* PtAs [P63/mmc], (10-10) surface, 6.7 Å film: DFT-HSE06 (remark: doubtful: it includes the strain energy of another functional's geometry) surface energy 0.6 J/m²
* Mg$_{4}$Pt$_{5}$Al [P4/mmm, no. 123]: DFT-PBEsol density of states within about 0.2 eV of the Fermi level 0.268 states/eV per atom, shear modulus (Hill average) 64.68 GPa, Young's modulus (Hill average) 168.9 GPa, elastic constant C11 241.0 GPa, elastic constant C12 78.48 GPa, elastic constant C13 122.1 GPa
* Sc6AsS5 [C2/m]: r2SCAN+SOC density of states within about 0.4 eV of the Fermi level 0.492 states/eV per atom
* MgHgZn$_{2}$Se$_{4}$ [I$\bar{4}$2m, no. 121], Cu-on-Zn substitution, site fraction 1/8: r2SCAN+D4 substitution energy 1.8 eV